Calculated properties

Within r²SCAN, against HSE06's band edges, a Sc(Hf) center in triclinic ordered Hf0.875Ti0.125O2 (No. 2) is found to have a defect's donor level, below the conduction-band bottom of 3.69 eV, a defect's deepest level, from the nearer band edge of 0.88 eV and a defect's acceptor level, above the valence-band top of 0.88 eV. Within r²SCAN+U, triclinic CrW7(P2O7)8 (No. 2) is found to have a volume of 13.0 Å³/atom.